Within r2SCAN+rVV10, a surface Ti atom (bonded to 5 N, and to O of the adsorbate; level with the adsorbate-free surface's top heavy atom; one of 2 alike) beside reacted HCOOH (split into CHO2 (on Ti) and H (on N)) on clean TiN(100) (areal coverage of 0.86 per square nanometer) (remark: other products may be lower) is found to have a smallest bond length d(Ti–N) of 2.02 Å, a max. Ti-N bond distance of 2.25 Å and a d(Ti–O_ads) of 2.14 Å.